First-principles data

r2SCAN+rVV10 run on Cd2HgTe2Se [Cmc2_1, No. 36] finished: single-crystal elastic constant C11 = 63.8 GPa, single-crystal elastic constant C12 = 38.6 GPa, single-crystal elastic constant C13 = 31.9 GPa, single-crystal elastic constant C22 = 63.5 GPa, single-crystal elastic constant C23 = 32.4 GPa, single-crystal elastic constant C33 = 76.0 GPa
r²SCAN run on In2Sr8Ba [C2/m, No. 12] finished: single-crystal elastic constant C11 = 17.1 GPa, single-crystal elastic constant C12 = 13.2 GPa, single-crystal elastic constant C13 = 8.1 GPa, single-crystal elastic constant C22 = 24.8 GPa, single-crystal elastic constant C23 = 12.2 GPa, single-crystal elastic constant C33 = 24.7 GPa